First-principles data

We ran DFT-r2SCAN on Ba3Ca2Si2N6 (space group C2/c, monoclinic) and found that its ΔE_f is -1.2 eV/atom.